Simulation summary

At the r²SCAN level, cubic Ir₇Cu (space group No. 225) (at the lattice parameters of Pt₇Cu) shows a λ of 0.830 and a mean free path le of conduction electrons at room temperature of 2.770 nm. According to PBEsol, Y2ScInN4 (space group Cmmm) (-1.2% biaxial strain in the (001) plane) (remark: without LO-TO splitting) has a highest-frequency Γ mode without LO–TO splitting of 629 cm⁻¹. According to PBEsol, cubic Ba₂AuP (space group No. 225) (remark: without LO-TO splitting) has a highest-frequency Γ mode without LO–TO splitting of 147 cm⁻¹. At the r²SCAN level, CsK2AgO2 (space group I4/mmm) shows a computed band gap of 1.90 eV. At the PBEsol level, tetragonal Cs₂GeCl₂Br₂ (space group No. 139) (remark: without LO-TO splitting) shows a highest-frequency Γ mode without LO–TO splitting of 134 cm⁻¹. According to PBEsol, hexagonal RuZn₂Al₆ (space group No. 189) has a volume of 15.2 A^3/atom. At the HSE06 level, IrPt2Fe (space group Pmmm) (remark: not the ground state; doubtful) shows a shear modulus (VRH average) of 92.21 GPa, an E_VRH of 246.8 GPa, a Voigt-Reuss-Hill Poisson ratio ν_VRH of 0.338, a polycrystalline P-wave velocity of 4.551 km/s, an isotropic aggregate VS of 2.249 km/s and an elastic-constant Debye temperature TD of 308.0 K. At the WC level, trigonal W₃MoAl₂C₂ (space group No. 156) shows a N(E) within ~0.2 eV of EF of 0.581 states/eV per atom. At the LDA level, tetragonal V₂Sn (space group No. 139) (pressure: 6 GPa) shows a volume of 14.5 A^3/atom. At the WC level, trigonal TiPtZn (space group No. 164) shows a N(E) within ~0.2 eV of EF of 0.385 states/eV per atom. According to SevenNet-0 (machine-learned potential), Ta4Co7Rh (space group P-1) has a formation energy from the elements of -0.25 eV/atom. According to PET-OMat-S (machine-learned potential), rock salt zirconium(III) nitride (space group No. 225) (under uniaxial strain of -2.4% in the [001] direction) has a strain energy per atom of 10.65 meV/atom and a uniaxial stress (+ tensile, − compressive) of -12.25 GPa. At the OFR2 level, FeC2N2SeS (space group Cm) (remark: not the ground state; doubtful: the gap is so narrow that the bands may be crossed or inverted) shows a computed band gap of 0.14 eV. At the HSE06+D3(BJ) level, monoclinic Ca₂CdIBr₅ (space group No. 8) (under uniaxial strain of +1.2% in the [010] direction) shows a computed smallest valence-to-conduction band gap at the same k-point of 3.996 eV, a strain energy per atom of 0.525 meV/atom and a uniaxial stress (+ tensile, − compressive) of 0.438 GPa. According to LDA, In3GaPSb3 (space group Amm2) has a volume of 30.0 A^3/atom. At the r²SCAN level, rhombohedral Ge₅SSe₂Te₂ (space group No. 160) (remark: doubtful: it relaxed to a cell whose proportions differ from the given one's by over 8%) shows a formation energy from the elements of -0.10 eV/atom.